Computed values

With r²SCAN+rVV10 with HSE06 band edges, we obtain for SrF2(110) (Fm-3m) grown on ZrO2(110) (Pca2_1) a valence offset (film less substrate) of -2.83 eV and a conduction offset (film less substrate) of 0.74 eV. With r²SCAN+rVV10, we obtain for a NbN(10-10) (P-6m2)/SnO2(110) (P4_2/mnm) junction (remark: this method failed a lab check: work of separation) a work of separation of 1.38 J/m². With r²SCAN+rVV10, we obtain for a Ba3SiO5(112) (I4/mcm)/MgSc2S4(110) (Fd-3m) junction a work of separation of 1.30 J/m², a shortest distance across of 1.91 Å and an interface dipole of -2.95 eV. With r²SCAN with HSE06 band edges, we obtain for the crystalline Ag/a-ZrO2 interface, interfacial oxygen 4.5 nm⁻² (remark: a learned potential made the glass; doubtful) a hole barrier of 1.747 eV. With r2SCAN, we obtain for the Ta3Cr/a-Al2O3 interface (remark: a learned potential made the glass; this method failed a lab check: effective work function on HfO₂) an effective work function of 3.750 eV. Calculations on an AuSn(10-10) (P6_3/mmc)/YP(100) (Fm-3m) junction with r²SCAN+rVV10 yield a work of separation of 0.95 J/m², a shortest distance across of 2.49 Å and a contact potential of 0.38 eV. Calculations on Fm-3m Co(100) on P43212 ZnP2(001) with r²SCAN+rVV10 with HSE06 band edges (remark: this method failed a lab check: a barrier's change between two metals on one substrate) yield an electron barrier of 0.84 eV and a hole barrier of 1.28 eV. With r2SCAN, we obtain for the largely disordered Ru3Ba/a-HfO2 interface (remark: a learned potential made the glass; this method failed its lab check) an effective work function of 3.619 eV. Calculations on a Tc(10-10) (P6_3/mmc)/Ag2BaS2(10-11) (P-3m1) junction with r²SCAN+rVV10 (remark: this method failed a lab check: work of separation) yield a work of separation of 1.79 J/m². Calculations on a film of Sc3In on O-terminated diamond(111) with r2SCAN yield an interface energy of -6.77 J/m². Calculations on a film of Ir(111) on CaWO4(112) with r²SCAN+rVV10 with HSE06 band edges yield an electron barrier of 1.99 eV. With r²SCAN+rVV10, we obtain for a TiW(100) (Fd-3m) [bcc (100)]/BaZrN2(001) (P4/nmm) junction (remark: this method failed a lab check: work of separation) a work of separation of 1.77 J/m². With r²SCAN+rVV10, we obtain for a film of Re(0001) on C49-structured TiSi2(111) a spacing of 1.82 Å. Calculations on a film of La(111) on C49-structured TiSi2(111) with r²SCAN+rVV10 yield a spacing of 1.90 Å. With r2SCAN, we obtain for a-ScYO3 in contact with monolayer WSe2 (remark: a learned potential made the glass; this method failed its lab check) an insulator density of 4.396 g/cm³ and an insulator's optical permittivity of 3.976. Calculations on a film of Sr5Si3 on Si(001), with segregated Sb with r2SCAN yield an interface energy of -0.13 J/m². Calculations on a film of OsO2 on diamond(001) with r2SCAN yield an interface energy of 2.48 J/m². With r²SCAN+rVV10, we obtain for monolayer MoSSe (S side down) supported on MoSi2(110) a unrelaxed work of separation of 1.027 J/m², a spacing of 2.607 Å, a work function of the contact of 4.132 eV and a change of vacuum level on adding the sheet of -0.079 eV. Calculations on an AlGaN2(100) (Pmc2_1) [wurtzite (11-20)]/Gd3NbO7(010) (Cmcm) junction with r²SCAN+rVV10 yield a work of separation of 1.48 J/m², a shortest distance across of 1.73 Å and an interface dipole of -0.34 eV. With r²SCAN+rVV10, we obtain for P-4m2 HgCdTe2(001) [zincblende (100)] on Fm-3m SrSe(100) a work of separation of 0.50 J/m², a shortest distance across of 3.02 Å and an interface dipole of 0.78 eV. With r²SCAN+rVV10, we obtain for Pm-3n Nb3Te(110) on P2/c Lu2WO6(001) a shortest distance across of 2.06 Å and an interface dipole of -0.36 eV. With r²SCAN+rVV10, we obtain for Pnma CaZrO3(010) on Fm-3m Pd(100) (remark: this method missed its lab check) an electronic permittivity of the film along the normal of 4.23. Calculations on a Ga2O3(01-12) (R-3c)/ZrO2(110) (Fm-3m) junction with r²SCAN+rVV10 yield a work of separation of 2.02 J/m², a shortest distance across of 1.88 Å and an interface dipole of 0.98 eV. Calculations on TiAl(101) on LiYF4(112) (scheelite structure) with r²SCAN+rVV10 with HSE06 band edges yield an electron barrier of 3.47 eV.